[r2SCAN+rVV10] bare cubic TaN(100), distorted, S atom (bonded to 2 H, and to Ta of the surface) of intact adsorbed H2S, coverage 0.65 per nm² (remark: the thin slab distorts; the surface is metastable, as it has a lower form; at best metastable, as a reacted form is lower): d(S–H) = 1.35 Å, S–Ta(surf) bond length = 2.63 Å, z coordinate relative to the highest non-hydrogen atom of the slab without adsorbate = 2.0 Å
[r2SCAN+rVV10] clean rutile TiO2(110), S atom (in SH; bonded to H, and to Ti of the surface; accepting an H bond from O) of the adsorbed product of the step H2S → SH* + H* (H2S dissociates at a bond to H), coverage 0.87 per nm² (remark: the product may have lower forms): d(S–H) = 1.34 Å, S–Ti(surf) bond length = 2.36 Å, H···A distance as acceptor A in O–H···A = 2.33 Å, z coordinate relative to the highest non-hydrogen atom of the slab without adsorbate = 1.3 Å
[r2SCAN+rVV10] hydroxylated hexagonal La2O3(0001), with 10.0 OH per nm², S atom (in SH; bonded to H, and to 2 La of the surface; accepting an H bond from O) of the adsorbed product of the step OH* + H2S → SH* + H2O, coverage 0.83 per nm² (remark: one of several forms of this termination; the surface is metastable, as it has a lower form; the product may have lower forms): d(S–H) = 1.34 Å, shortest adsorbate–surface S–La distance = 3.09 Å, max. S-La bond length (adsorbate-substrate) = 3.19 Å, H···A distance as acceptor A in O–H···A = 2.46 Å, z coordinate relative to the highest non-hydrogen atom of the slab without adsorbate = 0.8 Å